Within r2SCAN+rVV10, AlYBN₃ (P3m1) is found to have a mean atomic volume of 11.2 Å³ per atom.